First-principles data

r2SCAN meta-GGA predicts that FeMn3Zr2 in No. 40 has a states at the Fermi level per eV per atom of its element (Zr 4d) of 0.82, a states at the Fermi level per eV per atom of its element (Mn 3d) of 0.64 and a states at the Fermi level per eV per atom of its element (Fe 3d) of 0.74.
r2SCAN meta-GGA gives Ga5La in No. 139 a states at the Fermi level per eV per atom of its element (La 5d) of 0.35, a states at the Fermi level per eV per atom of its element (La 4f) of 0.12, a states at the Fermi level per eV per atom of its element (Ga 4s) of 0.039 and a states at the Fermi level per eV per atom of its element (Ga 4p) of 0.14.